Relaxed structures from a DFT study of Sr on Al's site in Ga3AlAs4 (P-43m)

They can include metastable forms and reference structures, such as a clean host or a free molecule. Learned potentials proposed many of the starting structures, and made any amorphous part.

A periodic cell (Al5As24Ga18Sr, charge -1), relaxed in r2SCAN:
48
Lattice="-5.6712 -5.6712 5.6712 -5.6712 5.6712 5.6712 -5.6712 0 -11.3425" pbc="T T T"
As -7.05 1.353 -7.143
Ga -8.431 -2.756 -5.653
Al -5.624 0.012 -5.722
Ga -8.455 2.752 -5.714
Sr -11.345 -5.56 -5.637
As -7.011 -1.343 -4.257
As -9.928 1.417 -4.255
As -9.668 -3.986 -3.999
Ga -2.889 0.019 -2.906
Ga -11.324 -2.759 -2.768
Ga -5.671 -2.823 -2.824
Ga -14.144 -0.06 -2.844
Ga -8.515 -0.003 -2.85
Ga -11.376 2.745 -2.767
As -7.092 1.431 -1.455
As -7.059 -4.229 -1.356
As -4.227 -1.434 -1.428
As -9.915 4.222 -1.432
As -9.941 -1.33 -1.35
As -12.779 1.351 -1.339
Al -5.658 0.014 -0.093
Ga -8.506 -2.79 -0.004
Ga -8.51 2.817 -0.005
Al -11.357 0.012 0.094
As -7.076 -1.329 1.344
As -4.234 1.358 1.337
As -9.95 -4.222 1.356
As -12.792 -1.436 1.423
As -7.106 4.219 1.425
As -9.923 1.431 1.451
Ga -11.348 -2.823 2.819
Ga -5.69 -2.76 2.759
Ga -2.881 -0.062 2.842
Ga -8.5 -0.002 2.843
Ga -5.64 2.752 2.765
Ga -14.124 0.019 2.901
As -7.316 -4.014 4.004
As -4.111 4.039 4.098
As -9.998 -1.35 4.252
As -4.29 -1.421 4.286
As -7.086 1.415 4.251
Ga -8.572 -2.767 5.635
Al -11.387 0.002 5.722
Al -5.675 0.006 5.674
Ga -8.567 2.746 5.699
As -7.061 -1.423 7.054
As -9.968 1.353 7.135
As -7.261 4.012 7.262

A periodic cell (Al5As24Ga18Sr, charge +1), relaxed in r2SCAN with forces of up to 0.19 eV/Å left:
48
Lattice="-5.6712 -5.6712 5.6712 -5.6712 5.6712 5.6712 -5.6712 0 -11.3425" pbc="T T T"
As -7.092 1.338 -7.094
Ga -8.462 -2.682 -5.673
Ga -8.51 2.717 -5.667
Al -5.614 0.029 -5.648
As -7.058 -1.326 -4.222
As -9.998 1.416 -4.231
As -9.584 -3.751 -3.742
Ga -5.69 -2.816 -2.824
Ga -8.556 0.028 -2.822
Ga -2.839 0.032 -2.81
Ga -11.478 2.835 -2.839
Ga -5.729 2.829 -2.835
Ga -11.496 -2.713 -2.714
As -4.26 -1.426 -1.436
As -12.86 1.387 -1.38
As -7.134 1.426 -1.415
As -9.992 4.224 -1.414
As -7.066 -4.22 -1.345
As -9.958 -1.34 -1.337
Al -5.706 -0.036 -0.06
Ga -8.531 -2.804 0.032
Sr -16.133 0.034 0.038
Ga -8.559 2.824 -0.004
Al -11.405 0.046 0.053
As -4.254 1.343 1.321
As -9.93 -4.217 1.439
As -12.846 -1.404 1.407
As -7.122 -1.375 1.408
As -9.97 1.431 1.436
As -7.153 4.262 1.387
Ga -5.826 2.686 2.671
Ga -5.775 -2.833 2.83
Ga -2.849 -0.062 2.776
Ga -8.564 -0.009 2.834
Ga -14.15 -0.018 2.977
As -4.004 3.799 3.799
As -9.976 -1.423 4.234
As -4.291 -1.418 4.225
As -7.15 1.393 4.248
As -7.072 -4.28 4.259
Ga -8.529 -2.872 5.586
Al -5.665 0.022 5.621
Al -11.338 -0.029 5.698
Ga -8.527 2.849 5.687
As -7.086 -1.425 6.998
As -7.094 4.249 7.049
As -9.977 1.436 7.085
Ga -8.505 -0.003 8.388

A periodic cell (Al5As24Ga18Sr, charge +1, atomic moments summing to 1.1 μB), relaxed in r2SCAN with forces of up to 0.14 eV/Å left:
48
Lattice="-5.6712 -5.6712 5.6712 -5.6712 5.6712 5.6712 -5.6712 0 -11.3425" pbc="T T T"
As -9.921 -1.442 -7.081
As -7.074 1.328 -7.084
Al -5.637 -0.024 -5.677
Ga -8.433 -2.767 -5.631
Ga -8.457 2.717 -5.614
As -4.3 1.438 -4.277
As -7.048 -1.37 -4.207
As -9.959 1.396 -4.225
As -9.632 -3.965 -3.864
Ga -14.109 -0.05 -2.881
Ga -2.938 -0.079 -2.894
Ga -5.688 -2.854 -2.804
Ga -8.541 -0.005 -2.819
Ga -11.41 2.841 -2.85
Ga -5.706 2.831 -2.826
Ga -11.403 -2.788 -2.721
As -4.265 -1.464 -1.394
As -12.789 1.398 -1.391
As -7.116 1.416 -1.423
As -9.942 4.192 -1.394
As -7.086 -4.242 -1.345
As -9.952 -1.366 -1.35
Al -5.688 -0.007 -0.068
Ga -8.533 -2.819 0.016
Ga -8.523 2.798 0.022
Al -11.37 0.028 0.054
As -12.782 -1.427 1.426
As -7.124 -1.355 1.382
As -4.27 1.329 1.385
As -7.102 4.225 1.427
As -9.946 1.416 1.456
Ga -5.686 -2.753 2.763
Ga -2.809 -0.081 2.794
Ga -5.73 2.718 2.782
Ga -8.541 -0.008 2.868
Ga -14.133 -0.076 2.951
As -7.495 -3.931 3.928
As -3.986 3.882 3.987
As -10.012 -1.375 4.267
As -7.121 1.39 4.279
Sr -5.302 -5.257 5.274
Al -5.645 0.002 5.642
Ga -8.634 -2.774 5.73
Al -11.37 0.017 5.731
Ga -8.483 2.841 5.736
As -7.036 -1.449 7.037
As -7.032 4.282 7.034
As -9.93 1.398 7.135

A periodic cell (Al5As24Ga18Sr, charge +3), relaxed in r2SCAN:
48
Lattice="-5.6712 -5.6712 5.6712 -5.6712 5.6712 5.6712 -5.6712 0 -11.3425" pbc="T T T"
Ga -8.561 -0.015 -8.45
As -7.083 1.408 -7.107
As -9.966 -1.467 -7.041
Ga -8.4 -2.825 -5.73
Al -5.655 -0.009 -5.718
Ga -8.554 2.862 -5.737
As -9.892 1.385 -4.289
As -7.026 -1.394 -4.248
As -9.526 -3.956 -3.904
As -13.058 3.853 -3.936
Ga -2.877 -0.115 -2.946
Ga -8.483 -0.003 -2.87
Ga -5.666 2.805 -2.869
Ga -11.346 -2.763 -2.772
Ga -11.259 2.709 -2.785
As -7.073 -4.216 -1.414
As -9.894 -1.356 -1.395
As -4.249 -1.439 -1.427
As -12.753 1.316 -1.401
As -7.073 1.403 -1.439
As -9.919 4.204 -1.401
Ga -8.5 -2.816 -0.024
Al -5.647 0.012 -0.043
Ga -8.487 2.778 -0.01
Al -11.33 -0.019 0.069
Sr -0.458 0.428 0.371
As -9.933 -4.238 1.35
As -12.756 -1.472 1.395
As -7.094 -1.376 1.369
As -9.905 1.409 1.418
As -4.228 1.393 1.397
As -7.07 4.19 1.391
Ga -5.581 -2.81 2.717
Ga -8.481 0.005 2.831
Ga -11.322 2.812 2.813
Ga -14.113 -0.133 2.879
Ga -5.6 2.86 2.855
As -7.447 -3.913 3.79
As -9.979 -1.367 4.193
As -7.045 1.398 4.22
As -4.329 4.317 4.319
Ga -8.6 -2.756 5.634
Al -11.405 -0.032 5.648
Ga -8.537 2.731 5.593
Al -5.695 0.008 5.691
As -7.086 -1.451 7.062
As -9.937 1.32 7.059
Ga -8.537 -0.084 8.536

A periodic cell (Al5As24Ga18Sr, atomic moments summing to 0.6 μB), relaxed in r2SCAN with forces of up to 0.19 eV/Å left:
48
Lattice="-5.6712 -5.6712 5.6712 -5.6712 5.6712 5.6712 -5.6712 0 -11.3425" pbc="T T T"
As -7.121 1.356 -7.144
Ga -8.391 -2.768 -5.713
Al -5.653 0.026 -5.74
Ga -8.542 2.793 -5.742
Sr -11.219 -5.033 -5.444
As -7.012 -1.358 -4.26
As -9.935 1.385 -4.274
As -9.368 -3.786 -3.695
Ga -2.931 -0.074 -2.953
Ga -8.513 -0.002 -2.861
Ga -11.402 2.765 -2.855
Ga -5.677 2.817 -2.869
Ga -5.668 -2.836 -2.814
Ga -11.381 -2.749 -2.721
As -7.093 1.414 -1.457
As -4.253 -1.44 -1.413
As -9.928 -1.338 -1.351
As -12.776 1.341 -1.411
As -9.96 4.188 -1.427
Al -5.666 0.021 -0.055
Ga -8.499 -2.816 0.002
Ga -8.514 2.792 -0.019
Al -11.358 0.03 0.073
As -9.96 -4.245 1.336
As -12.775 -1.465 1.383
As -7.084 -1.361 1.36
As -9.926 1.424 1.448
As -4.258 1.381 1.392
As -7.101 4.197 1.396
Ga -5.72 -2.837 2.748
Ga -2.872 -0.118 2.791
Ga -8.511 -0.023 2.837
Ga -5.661 2.792 2.828
Ga -14.082 -0.126 2.945
As -7.361 -4.127 3.953
As -9.991 -1.39 4.232
As -7.097 1.381 4.243
As -4.279 4.197 4.237
As -4.306 -1.478 4.261
As -12.717 1.416 4.322
Ga -8.588 -2.844 5.596
Al -11.347 -0.017 5.722
Al -5.684 -0.024 5.663
Ga -8.517 2.777 5.679
As -7.087 -1.481 7.034
As -9.921 1.369 7.107
As -7.132 4.147 7.098
Ga -8.526 -0.119 8.505

A periodic cell (Al5As24Ga18Sr, charge +2, atomic moments summing to 0.5 μB), relaxed in r2SCAN with forces of up to 0.14 eV/Å left:
48
Lattice="-5.6712 -5.6712 5.6712 -5.6712 5.6712 5.6712 -5.6712 0 -11.3425" pbc="T T T"
Ga -8.564 -0.034 -8.438
As -7.101 1.404 -7.099
As -9.96 -1.466 -7.038
Ga -8.401 -2.819 -5.708
Al -5.671 -0.015 -5.718
Ga -8.551 2.852 -5.713
Al -11.362 -0.009 -5.645
As -9.887 1.369 -4.276
As -7.029 -1.41 -4.248
As -9.584 -4.028 -3.957
As -13.008 3.85 -3.931
Ga -2.895 -0.115 -2.973
Ga -8.475 -0.02 -2.859
Ga -5.669 2.809 -2.872
Ga -11.345 -2.798 -2.771
Ga -14.205 -0.092 -2.789
Ga -11.243 2.678 -2.747
As -7.071 1.411 -1.451
As -7.065 -4.223 -1.396
As -9.905 -1.376 -1.403
As -4.234 -1.436 -1.421
As -12.756 1.318 -1.385
As -9.906 4.215 -1.398
Al -5.645 0.028 -0.057
Ga -8.503 -2.818 -0.026
Ga -8.479 2.791 -0.008
Al -11.328 -0.024 0.061
As -9.947 -4.248 1.338
As -7.081 -1.363 1.344
As -12.754 -1.466 1.4
As -9.9 1.41 1.417
As -4.214 1.388 1.389
As -7.045 4.197 1.394
Ga -5.584 -2.771 2.703
Ga -8.484 -0.001 2.82
Ga -11.312 2.811 2.824
Ga -14.078 -0.102 2.909
Ga -5.593 2.84 2.859
As -7.497 -3.856 3.736
As -9.997 -1.351 4.2
As -7.041 1.382 4.217
As -4.331 4.299 4.33
Ga -8.621 -2.724 5.641
Ga -8.517 2.728 5.599
Al -11.382 0.009 5.673
Sr -6.213 -5.205 5.939
As -7.089 -1.455 7.078
As -9.905 1.348 7.088

A periodic cell (Al5As24Ga18Sr, charge +2, atomic moments summing to 1.7 μB), relaxed in r2SCAN:
48
Lattice="-5.6712 -5.6712 5.6712 -5.6712 5.6712 5.6712 -5.6712 0 -11.3425" pbc="T T T"
As -7.097 1.397 -7.144
Ga -8.373 -2.779 -5.735
Al -5.659 0.01 -5.74
Ga -8.55 2.86 -5.744
As -7.007 -1.384 -4.269
As -9.877 1.373 -4.3
As -9.514 -3.96 -3.946
Ga -2.91 -0.101 -2.973
Ga -8.465 -0.01 -2.869
Ga -5.663 2.808 -2.882
Ga -11.332 -2.757 -2.767
Ga -14.226 -0.085 -2.769
Ga -11.227 2.698 -2.79
As -7.066 1.414 -1.459
As -9.876 -1.37 -1.396
As -4.25 -1.427 -1.425
As -12.744 1.336 -1.407
As -9.906 4.229 -1.431
Ga -8.48 -2.843 -0.03
Al -11.312 -0.009 0.044
Al -5.658 0.029 -0.046
Ga -8.485 2.797 -0.029
Sr -0.53 0.47 0.508
As -9.939 -4.249 1.333
As -7.077 -1.382 1.345
As -12.738 -1.468 1.366
As -9.892 1.416 1.408
As -4.242 1.401 1.41
As -7.067 4.197 1.39
Ga -5.608 -2.792 2.709
Ga -8.482 -0.01 2.803
Ga -11.307 2.821 2.809
Ga -14.057 -0.109 2.881
Ga -2.942 -0.05 2.91
Ga -5.621 2.873 2.877
As -7.419 -3.955 3.828
As -9.97 -1.381 4.19
As -7.055 1.382 4.213
As -4.322 -1.47 4.317
As -12.714 1.427 4.253
As -4.367 4.335 4.366
Ga -8.569 2.697 5.574
Ga -8.603 -2.76 5.65
Al -11.374 -0.027 5.665
Al -5.713 -0.005 5.705
As -7.11 -1.446 7.094
As -9.933 1.324 7.087
As -7.412 3.79 7.413

A periodic cell (Al5As24Ga18Sr, charge +2, atomic moments summing to 0.5 μB), relaxed in r2SCAN with forces of up to 0.12 eV/Å left:
48
Lattice="-5.6712 -5.6712 5.6712 -5.6712 5.6712 5.6712 -5.6712 0 -11.3425" pbc="T T T"
As -7.474 -1.674 -9.534
As -6.974 1.232 -7.094
Ga -8.232 2.758 -5.747
Ga -8.569 -2.802 -5.558
Al -5.614 -0.096 -5.608
As -9.934 -4.362 -4.308
As -9.926 1.537 -4.306
As -7.104 -1.405 -4.22
Ga -8.499 0.058 -2.859
Ga -2.848 0.089 -2.877
Ga -11.244 -2.987 -2.823
Ga -11.232 2.91 -2.741
As -14.768 -1.753 -2.239
As -9.93 -1.403 -1.486
As -4.28 -1.383 -1.53
As -7.062 -4.227 -1.406
As -7.075 1.44 -1.439
As -9.817 4.298 -1.381
As -12.686 1.552 -1.314
Al -5.748 -0.099 -0.092
Ga -8.531 -2.818 -0.038
Al -11.304 -0.032 -0.01
Ga -8.469 2.816 -0.001
As -4.277 1.226 1.297
As -9.946 -4.217 1.375
As -12.739 -1.383 1.417
As -7.163 -1.386 1.399
As -9.929 1.433 1.39
As -7.092 4.277 1.415
Ga -5.605 2.745 2.577
Ga -11.323 -2.817 2.825
Ga -8.53 0.047 2.821
Ga -14.145 0.077 2.836
Ga -11.356 2.812 2.807
Ga -5.824 -2.773 2.878
Ga -3.046 0.013 3.034
As -7.072 -4.314 4.249
As -9.909 -1.396 4.261
As -7.068 1.517 4.255
As -4.459 -1.433 4.445
Sr -5.484 4.753 5.397
Ga -8.569 -2.972 5.571
Ga -8.616 2.894 5.587
Al -11.361 -0.018 5.652
Al -5.806 0.107 5.801
As -10.056 1.551 7.038
As -7.305 -1.677 7.285
Ga -8.529 0.5 8.526

A periodic cell (Al5As24Ga18Sr, charge +2, atomic moments summing to 0.5 μB), relaxed in r2SCAN with forces of up to 0.18 eV/Å left:
48
Lattice="-5.6712 -5.6712 5.6712 -5.6712 5.6712 5.6712 -5.6712 0 -11.3425" pbc="T T T"
Sr -5.949 0.338 -10.676
As -7.06 1.39 -7.155
Ga -8.35 -2.76 -5.763
Ga -8.525 2.841 -5.754
Al -5.615 0.028 -5.728
Al -11.369 -0.006 -5.636
As -6.98 -1.366 -4.273
As -9.867 1.373 -4.296
As -12.764 -1.442 -4.247
As -9.428 -3.842 -3.883
Ga -2.871 -0.088 -2.936
Ga -8.45 -0.008 -2.867
Ga -5.652 2.804 -2.871
Ga -11.247 2.704 -2.808
Ga -11.319 -2.715 -2.749
As -4.246 -1.427 -1.418
As -9.862 -1.348 -1.371
As -12.739 1.333 -1.415
As -7.057 1.406 -1.441
As -9.907 4.229 -1.444
Ga -8.461 -2.837 -0.018
Al -5.654 0.004 -0.022
Ga -8.493 2.786 -0.031
Al -11.305 0.003 0.063
As -9.902 -4.238 1.359
As -12.733 -1.464 1.371
As -7.072 -1.405 1.384
As -9.897 1.419 1.427
As -4.247 1.403 1.417
As -7.085 4.187 1.384
Ga -5.624 -2.836 2.75
Ga -8.473 -0.015 2.817
Ga -11.305 2.832 2.822
Ga -14.057 -0.092 2.876
Ga -2.938 -0.038 2.895
Ga -5.63 2.86 2.862
As -7.307 -4.078 3.969
As -9.93 -1.416 4.196
As -7.051 1.378 4.223
As -4.31 -1.465 4.307
As -12.689 1.424 4.268
As -4.331 4.3 4.332
Ga -8.603 2.665 5.57
Ga -8.553 -2.808 5.661
Al -11.361 -0.073 5.661
As -9.961 1.299 7.087
As -7.471 3.774 7.406
Ga -8.548 -0.085 8.55

A periodic cell (Al5As24Ga18Sr, atomic moments summing to 0.5 μB), relaxed in r2SCAN with forces of up to 0.21 eV/Å left:
48
Lattice="-5.6712 -5.6712 5.6712 -5.6712 5.6712 5.6712 -5.6712 0 -11.3425" pbc="T T T"
Ga -8.549 -0.053 -8.412
As -7.074 1.397 -7.109
As -9.933 4.214 -7.059
As -9.956 -1.444 -7.002
Al -5.694 -0.039 -5.717
Ga -8.504 2.812 -5.697
Ga -8.485 -2.884 -5.616
Al -11.375 -0.013 -5.628
As -9.893 1.37 -4.256
As -4.295 1.412 -4.342
As -9.906 -4.268 -4.238
As -12.751 -1.44 -4.223
As -7.05 -1.438 -4.249
As -13.028 3.808 -3.849
Ga -2.886 -0.036 -2.969
Ga -11.267 -2.858 -2.828
Ga -14.186 -0.076 -2.779
Ga -8.477 -0.034 -2.844
Ga -11.248 2.672 -2.704
As -7.065 1.417 -1.457
As -7.094 -4.237 -1.432
As -9.917 -1.398 -1.404
As -4.192 -1.431 -1.411
As -9.892 4.23 -1.405
As -12.756 1.317 -1.329
Al -5.637 0.032 -0.074
Ga -8.497 -2.822 -0.025
Sr -0.781 0.074 -0.02
Ga -8.485 2.799 -0.007
Al -11.338 -0.059 0.064
As -7.052 -1.353 1.324
As -12.771 -1.456 1.435
As -9.901 1.395 1.417
As -4.182 1.365 1.368
As -7.057 4.193 1.412
Ga -5.559 -2.737 2.71
Ga -11.332 -2.845 2.81
Ga -14.18 0.008 2.821
Ga -8.469 -0.006 2.818
Ga -11.302 2.816 2.831
Ga -5.563 2.803 2.83
As -7.471 -3.776 3.739
As -9.984 -1.347 4.227
As -7.045 1.396 4.233
Ga -8.572 -2.714 5.66
Al -11.422 0.002 5.66
Ga -8.531 2.702 5.676
As -9.953 1.315 7.089

A periodic cell (Al5As24Ga18Sr, charge -1), relaxed in r2SCAN:
48
Lattice="-5.6712 -5.6712 5.6712 -5.6712 5.6712 5.6712 -5.6712 0 -11.3425" pbc="T T T"
As -7.097 1.348 -7.159
Ga -8.527 2.775 -5.764
Ga -8.442 -2.757 -5.721
Al -5.622 0.04 -5.737
Sr -11.039 -5.257 -5.309
As -7.011 -1.331 -4.305
As -9.948 1.406 -4.277
As -9.304 -3.645 -3.642
Ga -8.531 -0.017 -2.871
Ga -2.885 -0.013 -2.898
Ga -5.691 2.821 -2.867
Ga -11.384 -2.759 -2.775
Ga -5.702 -2.822 -2.829
Ga -11.43 2.761 -2.839
As -7.113 1.41 -1.461
As -9.955 4.199 -1.452
As -4.26 -1.433 -1.432
As -9.972 -1.327 -1.352
As -12.799 1.342 -1.392
Al -5.676 0.01 -0.061
Ga -8.508 -2.808 -0.031
Ga -8.528 2.807 -0.02
Al -11.372 0.037 0.078
As -9.929 -4.231 1.359
As -12.793 -1.466 1.38
As -7.094 -1.37 1.356
As -4.257 1.377 1.361
As -7.116 4.209 1.409
As -9.942 1.437 1.451
Ga -5.748 -2.84 2.772
Ga -2.887 -0.106 2.791
Ga -8.525 -0.02 2.826
Ga -5.667 2.779 2.796
Ga -14.113 -0.063 2.898
As -7.213 -4.207 4.096
As -9.983 -1.404 4.235
As -4.322 -1.446 4.243
As -7.11 1.397 4.235
As -4.251 4.147 4.181
As -12.71 1.387 4.323
Ga -8.551 -2.857 5.575
Al -11.344 -0.029 5.725
Al -5.692 -0.011 5.655
Ga -8.555 2.769 5.675
As -7.1 -1.451 7.022
As -9.946 1.362 7.115
As -7.188 4.111 7.117
Ga -8.525 -0.107 8.491

A periodic cell (Al11As48Ga36Sr, charge -1), relaxed in r2SCAN:
96
Lattice="5.6712 11.3425 5.6712 5.6712 5.6712 -11.3425 -5.6712 11.3425 -5.6712" pbc="T T T"
Sr 0.021 17.047 -16.961
As 1.666 18.685 -15.345
Ga 2.844 22.684 -14.165
Ga 2.886 17.023 -14.124
As 4.249 12.744 -12.757
As 1.411 15.583 -12.767
As 4.294 18.426 -12.714
Al 0.006 11.335 -11.342
Al 5.665 11.318 -11.342
Ga 2.83 14.164 -11.344
Al -0.007 16.99 -11.344
Al 5.672 16.99 -11.338
Ga 2.834 19.843 -11.336
Al 5.672 22.675 -11.34
As 4.247 9.905 -9.926
As 1.419 12.745 -9.928
As 7.083 12.739 -9.928
As -1.427 15.579 -9.924
As 4.257 15.573 -9.929
As 1.409 18.416 -9.935
As 4.249 21.267 -9.92
Ga 2.836 11.321 -8.507
Ga -0.01 14.143 -8.512
Ga 5.674 14.155 -8.498
Ga 2.842 16.997 -8.523
Ga 5.671 19.837 -8.513
Ga 2.824 22.667 -8.49
Ga 8.494 22.686 -8.518
Ga 5.633 25.452 -8.453
Ga 5.696 8.562 -8.434
As 4.256 7.065 -7.098
As 1.413 9.906 -7.093
As -1.429 12.738 -7.084
As 4.247 12.742 -7.084
As 1.423 15.567 -7.123
As 7.093 15.577 -7.091
As 4.265 18.408 -7.099
As 1.408 21.244 -7.085
As 7.046 21.309 -7.111
As 7.085 9.985 -7.019
As 4.231 24.053 -7.031
Ga 2.827 8.471 -5.678
Al -0.007 11.319 -5.673
Ga 2.827 14.16 -5.676
Al 0.044 17.003 -5.713
Al 5.679 16.989 -5.675
Ga 2.863 19.839 -5.684
Ga 8.449 19.886 -5.708
Al 5.624 11.331 -5.624
Ga 8.445 14.1 -5.641
Ga -2.765 14.233 -5.642
As 1.408 7.078 -4.25
As -1.427 9.911 -4.256
As 1.405 12.745 -4.258
As 4.257 15.573 -4.263
As -1.352 15.657 -4.253
As 1.451 18.385 -4.317
As 7.104 18.403 -4.267
As 4.312 21.244 -4.295
As 4.216 9.895 -4.245
As 7.023 12.712 -4.22
As 9.713 15.37 -4.058
Ga 0.032 19.776 -2.897
Ga 5.687 19.82 -2.855
Ga 2.883 22.622 -2.882
Ga 2.827 5.655 -2.833
Ga -0.009 8.49 -2.833
Ga 5.662 8.488 -2.84
Ga 2.816 11.325 -2.824
Ga 0.002 14.171 -2.832
Ga 5.66 14.168 -2.808
Ga 2.85 16.994 -2.847
Ga 8.454 16.952 -2.782
As 1.596 21.057 -1.613
As 1.413 4.236 -1.418
As 4.255 7.07 -1.421
As 1.409 9.902 -1.411
As 4.243 12.737 -1.406
As 1.42 15.596 -1.422
As 7.042 15.575 -1.353
As -1.41 18.43 -1.411
As 4.305 18.386 -1.442
Ga 2.839 8.484 0.006
Al 5.667 11.319 0.008
Ga 8.486 14.15 0.019
Ga 2.829 14.166 0
Al 5.664 17.01 0.008
Ga 2.884 19.785 -0.037
As 4.25 9.906 1.42
As 1.379 12.75 1.378
As 7.075 12.733 1.434
As 4.229 15.638 1.377
As 1.408 18.438 1.409
Ga 2.79 11.348 2.79
Ga 5.634 14.216 2.781
As 4.047 12.95 4.046

A periodic cell (Al11As48Ga36Sr, charge +1), relaxed in r2SCAN:
96
Lattice="5.6712 11.3425 5.6712 5.6712 5.6712 -11.3425 -5.6712 11.3425 -5.6712" pbc="T T T"
As 1.739 18.913 -15.109
Ga 2.891 17.023 -14.044
As 4.219 12.752 -12.764
As 1.384 15.582 -12.766
As 4.226 24.09 -12.755
Al 5.658 11.347 -11.349
Ga 2.818 14.176 -11.342
Al -0.01 17.009 -11.341
Ga 2.832 19.857 -11.323
As 4.211 9.946 -9.957
As 1.391 12.764 -9.929
As 7.069 12.76 -9.938
As -1.451 15.596 -9.94
As 4.255 15.584 -9.936
As 1.407 18.427 -9.938
As 4.261 21.272 -9.924
As 7.059 24.093 -9.935
Ga 2.815 11.351 -8.517
Ga 8.48 11.351 -8.509
Ga -0.05 14.163 -8.526
Ga 5.671 14.178 -8.5
Ga 2.833 17.001 -8.536
Ga 8.542 17.046 -8.461
Ga 5.685 19.83 -8.525
Ga 2.835 22.685 -8.511
Ga 5.591 25.527 -8.535
Ga 5.518 8.62 -8.388
As 4.208 7.055 -7.076
As 1.401 9.926 -7.1
As -1.485 12.739 -7.073
As 4.246 12.754 -7.099
As 1.412 15.562 -7.14
As 7.099 15.595 -7.098
As 4.263 18.408 -7.12
As 7.103 21.247 -7.113
As 1.412 21.261 -7.113
As 4.258 24.079 -7.083
As 7.081 9.976 -7.034
Al 0.018 17.002 -5.755
Ga 2.81 8.498 -5.671
Al -0.021 11.332 -5.686
Ga 2.82 14.164 -5.691
Ga -2.795 14.306 -5.655
Al 5.672 17 -5.687
Ga 2.852 19.844 -5.725
Ga 8.53 19.805 -5.726
Al 5.716 22.683 -5.719
Sr -4.782 11.32 -5.637
Al 5.638 11.373 -5.632
Ga 8.511 14.209 -5.635
As 1.458 18.366 -4.355
As 1.384 7.096 -4.258
As -1.479 9.94 -4.282
As 4.23 9.916 -4.261
As 1.397 12.749 -4.275
As 7.086 12.76 -4.254
As 4.255 15.569 -4.285
As 9.954 15.627 -4.303
As 7.106 18.408 -4.286
As 4.323 21.234 -4.332
As -1.35 15.672 -4.239
Ga -0.116 19.707 -2.995
Ga 2.881 22.674 -2.975
Ga 5.659 8.499 -2.851
Ga 2.846 16.981 -2.867
Ga 8.513 16.956 -2.877
Ga 5.707 19.829 -2.866
Ga 2.808 5.668 -2.847
Ga -0.05 8.494 -2.842
Ga 2.816 11.331 -2.847
Ga 0.02 14.181 -2.842
Ga 5.659 14.165 -2.838
As 1.724 20.803 -1.901
As 4.33 18.355 -1.468
As 1.381 4.255 -1.436
As 4.237 7.085 -1.442
As 1.388 9.911 -1.446
As 4.241 12.742 -1.431
As 1.433 15.595 -1.426
As 7.088 15.573 -1.437
As -1.343 12.787 -1.345
Ga 2.81 8.493 -0.027
Al 0.042 11.317 0.032
Al 5.664 11.32 -0.025
Ga 2.843 14.162 -0.005
Ga 8.498 14.158 -0.017
Al -0.005 16.998 -0.024
Al 5.701 16.969 0.002
Ga 2.887 19.719 -0.031
As 4.213 9.932 1.38
As 1.444 12.743 1.419
As 7.055 12.761 1.39
As 4.253 15.597 1.397
Ga 5.597 14.146 2.846
Ga 2.829 17 2.81
As 4.318 12.706 4.302

A periodic cell (Al11As48Ga36Sr, atomic moments summing to 0.6 μB), relaxed in r2SCAN:
96
Lattice="5.6712 11.3425 5.6712 5.6712 5.6712 -11.3425 -5.6712 11.3425 -5.6712" pbc="T T T"
Sr 0.415 17.099 -16.495
As 1.385 15.617 -12.795
Ga 2.83 14.199 -11.366
Al 0.025 11.337 -11.345
Al -0.004 17.034 -11.348
Al 5.728 17.015 -11.283
Ga 2.837 19.879 -11.314
Al 5.664 22.706 -11.342
As 4.23 9.953 -9.948
As 1.416 12.782 -9.945
As -1.426 15.619 -9.934
As 4.247 15.609 -9.938
As 1.41 18.446 -9.932
As 7.115 18.441 -9.891
As 4.258 21.296 -9.909
Ga 2.829 11.367 -8.511
Ga -0.006 14.183 -8.526
Ga 5.666 14.197 -8.504
Ga 2.841 17.026 -8.516
Ga 8.548 17.052 -8.461
Ga 5.679 19.86 -8.503
Ga 2.824 22.698 -8.491
Ga 8.489 22.71 -8.521
Ga 5.59 25.48 -8.494
Ga 5.612 8.64 -8.41
As 4.232 7.082 -7.108
As 1.406 9.947 -7.099
As -1.429 12.755 -7.115
As 4.25 12.775 -7.087
As 1.421 15.595 -7.117
As 7.08 15.613 -7.094
As 4.26 18.438 -7.097
As 9.949 18.44 -7.062
As 1.408 21.278 -7.086
As 7.088 21.298 -7.103
As 7.09 10.021 -7.012
As 4.24 24.075 -7.033
Ga 2.82 2.834 -5.654
Ga 2.814 8.509 -5.682
Al -0.004 11.364 -5.674
Ga 8.422 14.121 -5.679
Ga 2.833 14.19 -5.674
Ga -2.733 14.311 -5.745
Al 5.672 17.021 -5.669
Al 0.058 17.052 -5.717
Ga 8.509 19.843 -5.734
Ga 2.856 19.869 -5.683
Al -0.014 5.667 -5.638
Al 5.617 11.372 -5.614
As 1.399 7.108 -4.256
As -1.444 9.942 -4.285
As 1.41 12.776 -4.259
As 4.251 15.607 -4.257
As -1.342 15.692 -4.255
As 1.448 18.429 -4.296
As 7.095 18.445 -4.27
As 4.303 21.267 -4.288
As 4.219 9.918 -4.25
As 7.029 12.747 -4.218
As 9.703 15.436 -4.145
As -3.724 13.346 -3.743
Ga 0.007 19.817 -2.891
Ga 2.85 22.645 -2.896
Ga 2.832 5.697 -2.841
Ga -0.016 8.529 -2.839
Ga 5.666 8.519 -2.837
Ga 2.823 11.354 -2.828
Ga 0.027 14.211 -2.833
Ga 5.651 14.197 -2.808
Ga 2.847 17.028 -2.84
Ga 8.431 16.976 -2.814
Ga 5.681 19.846 -2.847
Ga -2.7 11.349 -2.707
As 1.495 21.166 -1.584
As 1.393 4.283 -1.444
As -1.424 7.106 -1.428
As 4.256 7.105 -1.419
As 1.408 9.938 -1.416
As 4.24 12.766 -1.405
As 1.428 15.627 -1.409
As 7.045 15.595 -1.358
As 4.301 18.408 -1.424
As -1.42 18.451 -1.42
As -1.32 12.808 -1.321
Ga 2.84 19.825 -0.084
Al 0 5.695 0
Ga 2.842 8.526 0.003
Al 5.669 11.351 0.008
Ga 2.829 14.189 0.013
As 1.41 7.112 1.411
As 4.25 9.942 1.421
As 7.073 12.772 1.428
As 4.233 15.622 1.423
As 1.404 18.469 1.402
Ga 2.839 5.709 2.838
Ga 5.608 14.168 2.841
